- cubic diamond (carbon), S–Be complex (S$_{C}$–Be$_{C}$): r2SCAN meta-GGA relative energy of the most stable configuration found at 2.52 Å separation (q = 0, closest pair set to zero) 1.66 eV, relative energy of the most stable configuration found at 2.95 Å separation (q = 0, closest pair set to zero) 2.60 eV, relative energy of the most stable configuration found at 3.56 Å separation (q = 0, closest pair set to zero) 3.13 eV